Calculated properties

Rb₃CrTe₄ (I4̄3m) was studied in LDA, where its net spin moment equals 0.12 μB per atom. Within SCAN, PtSi4 (Ccce) (at 5 GPa) is found to have a calculated E_gap of 0.00 eV. RbPbRhF₆ (F4̄3m) was studied in HSE, where its theoretical density equals 6.164 g/cc, its avg. NN distance r_NN equals 2.170 Å, its length of lattice vector a equals 8.189 Å and its average distance from the Pb site to its 12 nearest neighbors equals 2.896 Å. Within GGA-PBEsol, Ca₄Zn₂N₂BiSb (P4/mmm) (P4/mmm ordered phase, 0% dissimilar pairs) is found to have an electronic DOS in a window of about ±0.4 eV centered on the Fermi energy of 0.121 states/eV per atom and a relative energy E_rel (reference: I4/mmm ordering) of -1.729 meV/atom. Within r²SCAN, Mn₂TaS₄ (C2/m) (remark: doubtful: it relaxed to a cell whose proportions differ from the given one's by over 8%) is found to have a volume of 18.4 Å^3/atom. Within PET-MAD-S 1.6 (machine-learned potential), Y₃Sc₃AsTe₅ (Cm) (remark: without LO-TO splitting) is found to have a maximum zone-center phonon frequency (no LO-TO splitting) of 249 cm-1. InAl3PAs3 (Pmm2) (-1.6% uniaxial strain along [001]) was studied in GGA-PBEsol, where its volume equals 23.3 Å^3/atom. Within PBEsol+D3, C₁₂H₈Br₂AuN₄ (P1̄) (at p = 10 GPa) is found to have a calculated E_gap of 0.00 eV.